Computed values

| Compound | Symmetry | System | Theory | Result |
|---|---|---|---|---|
| triclinic Si$_6$CSn$_4$Ge | P1, no. 1 | antimony at the tin position (site 2 of 4), 1 in 12 | PET-OMAD-S (machine-learned potential) | ΔE$_{sub}$ 0.30 eV |
| monoclinic Ru$_3$Ca$_2$O$_8$ | C2/m, no. 12 | - | r²SCAN | formation energy from the elements -1.81 eV/atom |
| rhombohedral AlIn$_2$N$_3$ | R3, no. 146 | arsenic at the nitrogen position (site 2 of 4), 1 in 24 | r²SCAN | ΔE$_{sub}$ 2.83 eV |
| CaVAs2O8 | C2/m | (100) surface, 12.0 Å film | PBEsol | mean NN distance 1.747 angstrom; distance between the top and bottom atomic planes of the slab 11.69 angstrom; minimum atomic pair distance r$_{min}$ 1.584 angstrom |